Computed values

Within revPBE+D3, BaAl2B2O7 in R32 (+3% biaxial strain in the (0001) plane, other dimensions held) is found to have a mean electron mass of 0.55 electron masses.
Within GGA-PBE, TiTaSi4 in F222 is found to have a longest distance from Ti to its first shell of neighbours of 3.231 Å.